Calculated properties

Task: estimate the r2SCAN meta-GGA result for Eu1 O6 Pb2 Sb1 [R-3].
Answer: crystal density 8.78 g/cc, energy above the convex hull of competing phases 41 meV per atom and crystal binding energy relative to isolated atoms 4.61 eV per atom

Q: What does r2SCAN meta-GGA give for Ba1 O4 Rb2 [Fddd]?
A: The crystal density is 3.73 g/cc and the crystal binding energy relative to isolated atoms is 3.64 eV per atom.

Q: What does r2SCAN meta-GGA give for KNaTaNbO6 [R-3]?
A: The crystal density is 5.12 g/cc, the energy above the convex hull of competing phases is 34 meV per atom and the crystal binding energy relative to isolated atoms is 6.14 eV per atom.

Q: What does r2SCAN+rVV10 give for Be1 Cs2 P2 Rb2 [R-3m]?
A: The crystal density is 3.21 g/cc, the energy above the convex hull of competing phases is 8 meV per atom and the crystal binding energy relative to isolated atoms is 2.53 eV per atom.

Q: What does r2SCAN+U give for Ba1 Fe4 Na1 O8 [P-31m]?
A: The crystal density is 4.37 g/cc, the energy above the convex hull of competing phases is 100 meV per atom and the total DOS at the Fermi energy is 0.24 per eV per atom.

Task: estimate the DFT (PBE) result for Cu2 Mo1 S4 [I-42m].
Answer: crystal density 3.35 g/cc, energy above the convex hull of competing phases 30 meV per atom and crystal binding energy relative to isolated atoms 4.12 eV per atom

Task: estimate the r2SCAN meta-GGA result for La1 Rh1 Te1 [P63/mmc].
Answer: crystal density 8.31 g/cc, energy above the convex hull of competing phases 16 meV per atom, crystal binding energy relative to isolated atoms 5.16 eV per atom and total DOS at the Fermi energy 0.27 per eV per atom

Q: What does r2SCAN+rVV10 give for Lu1 Rb1 Se2 [R-3m]?
A: The crystal density is 6.02 g/cc, the energy above the convex hull of competing phases is -187 meV per atom and the crystal binding energy relative to isolated atoms is 4.68 eV per atom.

Q: What does r2SCAN+U give for K2Ni2(SeO3)3 [R3m]?
A: The crystal density is 4.20 g/cc and the energy above the convex hull of competing phases is 5 meV per atom.

Task: estimate the r2SCAN meta-GGA result for F5 Ir1 [C2/c].
Answer: crystal density 5.88 g/cc, energy above the convex hull of competing phases 38 meV per atom and crystal binding energy relative to isolated atoms 3.49 eV per atom

Q: What does r2SCAN meta-GGA give for P2 Sr1 Zn2 [P-3m1]?
A: The crystal density is 4.55 g/cc, the energy above the convex hull of competing phases is -98 meV per atom and the crystal binding energy relative to isolated atoms is 3.14 eV per atom.

Q: What does r2SCAN meta-GGA give for BaB2C2 [I4/mcm]?
A: The crystal density is 4.57 g/cc and the crystal binding energy relative to isolated atoms is 6.23 eV per atom.

Q: What does r2SCAN+rVV10 give for Ba1 I6 Pb2 [R-3]?
A: The crystal density is 5.36 g/cc, the energy above the convex hull of competing phases is 38 meV per atom and the crystal binding energy relative to isolated atoms is 3.05 eV per atom.

Q: What does r2SCAN+rVV10 give for Ba1 Bi1 F6 [C222]?
A: The crystal density is 6.10 g/cc and the crystal binding energy relative to isolated atoms is 4.31 eV per atom.

Q: What does DFT (PBE) give for B6 Nb1 V2 [P6/mmm]?
A: The crystal density is 5.75 g/cc, the energy above the convex hull of competing phases is 9 meV per atom, the crystal binding energy relative to isolated atoms is 6.87 eV per atom and the total DOS at the Fermi energy is 0.39 per eV per atom.

Task: estimate the r2SCAN meta-GGA result for Cu2 K4 Sb3 Te8 [C2/m] (NM calculation).
Answer: crystal density 4.94 g/cc, crystal binding energy relative to isolated atoms 2.74 eV per atom and total DOS at the Fermi energy 0.231 per eV per atom

Task: estimate the DFT (PBE) result for Na2O2 [Cmce].
Answer: crystal density 2.40 g/cc and crystal binding energy relative to isolated atoms 3.15 eV per atom
As measured, Na2O2 (hexagonal, P-62m) has a density of 2.55 g/cm³.

Task: estimate the r2SCAN meta-GGA result for Fe1 O6 Pb2 Ta1 [R3].
Answer: crystal density 9.54 g/cc, energy above the convex hull of competing phases 44 meV per atom and crystal binding energy relative to isolated atoms 5.55 eV per atom

Task: estimate the r2SCAN+rVV10 result for Au1 Lu1 Te2 [Pna21].
Answer: crystal density 9.11 g/cc, energy above the convex hull of competing phases 37 meV per atom and crystal binding energy relative to isolated atoms 4.30 eV per atom

Q: What does DFT (PBE) give for B2 PdAl [Pm-3m]?
A: The crystal density is 7.61 g/cc, the energy above the convex hull of competing phases is 39 meV per atom, the crystal binding energy relative to isolated atoms is 4.44 eV per atom and the total DOS at the Fermi energy is 0.32 per eV per atom.
Measurements on it find a density of 7.812 g/cm³ (cubic, phase stable above 1128 K, X-ray).

Task: estimate the r2SCAN meta-GGA result for Tl2Cd2Te3 [Pnnm].
Answer: crystal density 6.97 g/cc and crystal binding energy relative to isolated atoms 2.33 eV per atom

Q: What does r2SCAN+rVV10 give for Cu1 Eu1 Sb1 [P63/mmc]?
A: The crystal density is 7.74 g/cc, the energy above the convex hull of competing phases is -46 meV per atom, the crystal binding energy relative to isolated atoms is 3.95 eV per atom and the total DOS at the Fermi energy is 0.29 per eV per atom.

Task: estimate the r2SCAN meta-GGA result for Li2HfO3 [C2/c].
Answer: crystal density 6.69 g/cc, energy above the convex hull of competing phases -23 meV per atom and crystal binding energy relative to isolated atoms 6.01 eV per atom
Experiment gives Li2HfO3 (Cc) a density of 6.54 g/cm³ (directly measured, not X-ray density).

Task: estimate the r2SCAN meta-GGA result for B2 C2 Th5 [P2/m].
Answer: crystal density 10.54 g/cc, energy above the convex hull of competing phases 16 meV per atom, crystal binding energy relative to isolated atoms 6.74 eV per atom and total DOS at the Fermi energy 0.67 per eV per atom